aluminum substituting for indium together with added fluorine near the amorphous HfO2/amorphous In2O3 interface (a-In2O3 side of interface 1, d = 6.7 Å) was studied in HSE (remark: one site in one model; a metastable level; the glass itself may hold the carrier; includes a wider rearrangement of the stack; this method missed its lab check), where its (0/-1) charge transition level above the VBM of amorphous In2O3 equals 1.26 eV.